K₂CuNbSe₄ (001) (space group Fddd) was studied in HSE06, as a correction to r2SCAN+rVV10, where its IP_HSE06 equals 5.16 eV and its electron affinity χ of the lowest-energy surface calculated with HSE06 equals 2.65 eV.
Within RPBE, IrIn₃ (101) (space group P4₂/mnm) is found to have a specific surface energy of 0.53 J/m^2.
Within r²SCAN, Ho₅Tl₃ (11-22) (space group P6₃/mcm) is found to have a specific surface energy of 1.05 J/m^2.
Within RPBE, Cu₄SbP₁₀ (10-11) (space group R3m) is found to have a RPBE adsorption energy of H of -0.22 eV.